Calculated properties

CuZr (Cm) | GGA-PBEsol | minimum distance from Cu to any other atom 2.516 Å
CuCr2S4 (P2/m) | GGA-PBEsol | minimum distance from Cu to any other atom 2.379 Å